Task: estimate the GGA-PBEsol result for ZrSiGe$_{2}$ (space group Pmm2, No. 25).
Answer: softest optical mode frequency at q = 0 (negative if unstable) -82.09 cm^-1

Q: What does GGA-PBE give for ordered Mg$_{0.2}$Cd$_{0.4}$Zn$_{0.4}$S (space group R3m, No. 160)?
A: The softest optical mode frequency at q = 0 (negative if unstable) is 34.91 cm^-1, the ⟨ε$_{∞}$⟩ is 5.586 and the isotropically averaged refractive index n(λ → ∞) is 2.364.

Task: estimate the rigid-ion Morse (force field) result for ordered Mg$_{0.5}$Zn$_{0.5}$O (space group P$\bar{3}$m1, No. 164).
Answer: softest optical mode frequency at q = 0 (negative if unstable) 91.05 cm^-1

Q: What does GGA-PBE give for AlYO$_{3}$ (space group R32, No. 155)?
A: The softest optical mode frequency at q = 0 (negative if unstable) is 123.7 cm^-1.

Q: What does GGA-PBEsol give for Pd$_{2}$YSi$_{2}$ (space group I4/mmm, No. 139)?
A: The softest optical mode frequency at q = 0 (negative if unstable) is 110.4 cm^-1.

Q: What does Stillinger-Weber (force field) give for a sheet of WTe2 (+0.5% biaxial strain in its plane)?
A: The softest optical mode frequency at q = 0 (negative if unstable) is 111.2 cm^-1.

Task: estimate the PET-OMat-S (machine-learned potential) result for Ru$_{2}$YSi$_{2}$ (space group I4/mmm, No. 139) (at 8 GPa).
Answer: softest optical mode frequency at q = 0 (negative if unstable) 150.1 cm^-1

Q: What does PET-OMAD-S+D3(BJ) (machine-learned potential) give for Mg$_{2}$HgSeTe$_{2}$ (space group P3m1, No. 156) (-1.2% biaxial strain in the (0001) plane)?
A: The softest optical mode frequency at q = 0 (negative if unstable) is 14.47 cm^-1.

Q: What does DFT-LDA give for NbP (space group I4$_{1}$md, No. 109)?
A: The softest optical mode frequency at q = 0 (negative if unstable) is 188.2 cm^-1.

Task: estimate the GGA-PBEsol result for Cs2AgInCl6 double perovskite (space group Fm-3m) (-2% uniaxial strain along [111]).
Answer: softest optical mode frequency at q = 0 (negative if unstable) 26.78 cm^-1

Q: What does PET-MAD-S 1.6 (machine-learned potential) give for Mo$_{2}$WSi$_{6}$ (space group C222, No. 21) (-2% uniaxial strain along [100])?
A: The softest optical mode frequency at q = 0 (negative if unstable) is 176.8 cm^-1.

Q: What does GGA-PBEsol give for HgBaF$_{2}$Cl$_{2}$ (space group R$\bar{3}$m, No. 166)?
A: The softest optical mode frequency at q = 0 (negative if unstable) is -118.1 cm^-1.

Q: What does GGA-PBE give for Ga$_{2}$CO (space group R3m, No. 160)?
A: The softest optical mode frequency at q = 0 (negative if unstable) is 112.5 cm^-1.

Q: What does MACE-MPA-0 (machine-learned potential) give for FeMn (space group P4/mmm, No. 123) (+1.6% uniaxial strain along [001])?
A: The softest optical mode frequency at q = 0 (negative if unstable) is 79.00 cm^-1.

Q: What does PET-MAD-S 1.6+D3(BJ) (machine-learned potential) give for ordered Ga$_{0.75}$Al$_{0.25}$N (space group P$\bar{4}$3m, No. 215) (+1.6% biaxial strain in the (001) plane)?
A: The softest optical mode frequency at q = 0 (negative if unstable) is 196.1 cm^-1.

Q: What does GGA-PBEsol give for LiKTe (space group P4/nmm, No. 129) (+2% biaxial strain in the (001) plane, other dimensions held)?
A: The softest optical mode frequency at q = 0 (negative if unstable) is 71.31 cm^-1.